Computed values

CdCu3SnSiO8 (R3m) by DFT-PBEsol → energy of formation -1.20 eV/atom
Li4Zn2SiGeO8 (Pm) by DFT-PBEsol → energy of formation -2.13 eV/atom
RuVN2 (#174) by MACE-MPA-0 (machine-learned potential) → energy of formation -0.22 eV/atom
Zn4Hg4S5Se3 (#8) by DFT-PBE (remark: doubtful: it includes the strain energy of another functional's geometry) → energy of formation -0.45 eV/atom